DFT results

formula; symmetry; functional; result
CrCs₂IF₆; I4/mmm; HSE; maximum absolute local magnetic moment on Cr (atomic-sphere integration) 2.40 μB
SnRhTcTi; F4̄3m; r²SCAN; "average atomic basin volume of titanium from Bader analysis 9.6 Å^3; average atomic basin volume of technetium from Bader analysis 18.2 Å^3; average atomic basin volume of rhodium from Bader analysis 18.5 Å^3; average atomic basin volume of tin from Bader analysis 16.0 Å^3"
C₁₀H₁₂S₄; P1̄; r2SCAN+rVV10; "C44 6.5 GPa; C55 16.4 GPa; C66 8.3 GPa; C14 0.6 GPa; C15 14.0 GPa; C16 1.0 GPa"
Pu₃Br₃Cl₅; P6̄2m; HSE; calculated bandgap energy 0.16 eV
Sc3Ni2Al; Fd-3m; r²SCAN; electron count per formula unit in the interstitial region 0.66
WCs₂S₄; P2₁/m; r2SCAN+rVV10; "energy above the ground-state hull 17 meV per atom; cohesive energy 4.38 eV per atom; ρ_calc 4.12 g/cm³; energy of formation including the spin-orbit interaction -1.195 eV per atom"
Ga₅VTi₆; P2/m; r²SCAN; "number of electrons in occupied 4p states per Ga atom 2.5; occupied Ga 4p band center relative to the Fermi level -3.04 eV"
VIn₂LiCl₅; Cmc2₁; r2SCAN+U+rVV10; enthalpy of formation -1.38 eV per atom